First-principles data

Task: estimate the r²SCAN-D4//ωB97X-D3(BJ) result for the gas-phase dissociative ionization e⁻ + PMe2(NCO) → PMe2 + NCO⁺ + 2 e⁻ (remark: not checked against measurements).
Answer: thermochemical threshold energy at 0 K 15.43 eV

Q: What does r²SCAN-D4//ωB97X-D3(BJ) give for the gas-phase dissociative electron attachment e⁻ + Hf(NEt2)4 → Hf(NEt2)3⁻ + NEt2 (remark: not checked against measurements)?
A: The thermochemical threshold energy at 0 K is 3.79 eV.

Task: estimate the r²SCAN-D4//ωB97X-D3(BJ) result for Al⁻ production from gas-phase AlBr by electron attachment with Br atom loss (remark: not checked against measurements).
Answer: thermochemical threshold energy at 0 K 3.91 eV

Task: estimate the B2GP-PLYP-D3(BJ)//ωB97X-D3(BJ) result for the gas-phase dissociative ionization e⁻ + Rh(hfac)(CO) → Rh(CO) + hfac⁺ (rearranged) + 2 e⁻ (hfac: hexafluoroacetylacetonato) (remark: not checked against measurements).
Answer: thermochemical threshold energy at 0 K 13.74 eV

Task: estimate the r²SCAN-D4//ωB97X-D3(BJ) result for the gas-phase ion-pair formation e⁻ + ScCl2(OEt) → ScCl2⁻ + OEt⁺ (rearranged) + e⁻ (remark: not checked against measurements).
Answer: thermochemical threshold energy at 0 K 9.97 eV

Task: estimate the B2GP-PLYP-D3(BJ)//ωB97X-D3(BJ) result for the gas-phase ion-pair formation e⁻ + Mg(allyl)2 → Mg(allyl)⁺ + allyl⁻ + e⁻ (remark: not checked against measurements).
Answer: thermochemical threshold energy at 0 K 8.37 eV

Q: What does r²SCAN-D4//ωB97X-D3(BJ) give for the electron-induced heterolytic cleavage SnH$_2$(NH$_2$) → SnH(NH$_2$)⁺ + H⁻ in the gas phase (remark: not checked against measurements)?
A: The thermochemical threshold energy at 0 K is 9.31 eV.

Q: What does r²SCAN-D4//ωB97X-D3(BJ) give for the gas-phase dissociative electron attachment e⁻ + InH2(NHtBu) → InH2 + NHtBu⁻ (remark: not checked against measurements)?
A: The thermochemical threshold energy at 0 K is 2.17 eV.

Task: estimate the B2GP-PLYP-D3(BJ)//ωB97X-D3(BJ) result for the electron-induced heterolytic cleavage CoOCl$_2$ → CoOCl⁺ + Cl⁻ in the gas phase (remark: not checked against measurements; a ground state's spin is unsure; spin-contaminated; an electronic state is unsure).
Answer: thermochemical threshold energy at 0 K 9.49 eV

Q: What does r²SCAN-D4//ωB97X-D3(BJ) give for the gas-phase ion-pair formation e⁻ + SeCl(OiPr) → Se(OiPr)⁺ + Cl⁻ + e⁻ (remark: not checked against measurements)?
A: The thermochemical threshold energy at 0 K is 7.37 eV.

Q: What does r²SCAN-D4//ωB97X-D3(BJ) give for the gas-phase dissociative electron attachment e⁻ + SnCl2(OiPr) → SnCl(OiPr) + Cl⁻ (remark: not checked against measurements)?
A: The thermochemical threshold energy at 0 K is -1.55 eV.

Q: What does ωB97M-V//ωB97X-D3(BJ) give for the ionizing electron–Ta(OH)$_2$ collision in the gas phase that yields the Ta(OH) cation, a neutral OH fragment and 2 free electrons (remark: not checked against measurements; a ground state's spin is unsure)?
A: The thermochemical threshold energy at 0 K is 12.81 eV.

Q: What does r²SCAN-D4//ωB97X-D3(BJ) give for electron-attachment-induced H$_2$O loss from gas-phase SnCl$_4$(OH$_2$) giving SnCl$_4$⁻ (remark: not checked against measurements)?
A: The thermochemical threshold energy at 0 K is -2.28 eV.

Q: What does ωB97M-V//ωB97X-D3(BJ) give for the gas-phase dissociative electron attachment e⁻ + BCl2(OPh) → BCl(OPh) + Cl⁻ (remark: not checked against measurements)?
A: The thermochemical threshold energy at 0 K is 1.66 eV.

Task: estimate the B2GP-PLYP-D3(BJ)//ωB97X-D3(BJ) result for the gas-phase dissociative ionization e⁻ + Zn(NHMe)2 → Zn(NHMe)⁺ + NHMe + 2 e⁻ (remark: not checked against measurements; a ground state's spin is unsure).
Answer: thermochemical threshold energy at 0 K 10.88 eV

Task: estimate the r²SCAN-D4//ωB97X-D3(BJ) result for the gas-phase dissociative ionization e⁻ + MoCl3(NCMe)2 → MoCl3(NCMe)⁺ + MeCN + 2 e⁻ (NCMe: acetonitrile) (remark: not checked against measurements).
Answer: thermochemical threshold energy at 0 K 7.82 eV

Q: What does CCSD(T)//ωB97X-D3(BJ) give for the gas-phase ion-pair formation e⁻ + Si(NMe2)(OEt) → Si(OEt)⁺ + NMe2⁻ + e⁻ (remark: not checked against measurements)?
A: The thermochemical threshold energy at 0 K is 9.59 eV.

Task: estimate the ωB97M-V//ωB97X-D3(BJ) result for the electron-induced heterolytic cleavage SO$_2$F → SOF⁺ + O⁻ in the gas phase (remark: not checked against measurements).
Answer: thermochemical threshold energy at 0 K 11.86 eV

Q: What does ωB97M-V//ωB97X-D3(BJ) give for the electron-induced breakup of a free In(AsH$_3$) molecule into atomic indium, the AsH$_3$⁺ cation and 2 outgoing electrons (remark: not checked against measurements)?
A: The thermochemical threshold energy at 0 K is 9.68 eV.

Task: estimate the PBE0-D3(BJ)//ωB97X-D3(BJ) result for the gas-phase EI fragmentation pathway ZrOI$_2$ + e⁻ → ZrOI + I⁺ + 2e⁻ (remark: not checked against measurements; includes a large, rough spin-orbit shift).
Answer: thermochemical threshold energy at 0 K 13.98 eV

Task: estimate the ωB97M-V//ωB97X-D3(BJ) result for the gas-phase ion-pair formation e⁻ + SnMe(NH2) → SnMe⁺ + NH2⁻ + e⁻ (remark: not checked against measurements).
Answer: thermochemical threshold energy at 0 K 9.29 eV

Q: What does B2GP-PLYP-D3(BJ)//ωB97X-D3(BJ) give for the gas-phase dissociative electron attachment e⁻ + GeEtCl2 → GeCl2 + C2H5⁻ (remark: not checked against measurements)?
A: The thermochemical threshold energy at 0 K is 1.51 eV.

Task: estimate the PBE0-D3(BJ)//ωB97X-D3(BJ) result for the gas-phase dissociative ionization e⁻ + GaH2Me → GaHMe⁺ + H + 2 e⁻ (remark: not checked against measurements).
Answer: thermochemical threshold energy at 0 K 9.71 eV

Task: estimate the ωB97M-V//ωB97X-D3(BJ) result for the gas-phase dissociative electron attachment e⁻ + HfCl2(NEtMe) → HfCl(NEtMe) + Cl⁻ (remark: not checked against measurements; the spin-orbit correction may lower a closed shell slightly too much).
Answer: thermochemical threshold energy at 0 K 1.55 eV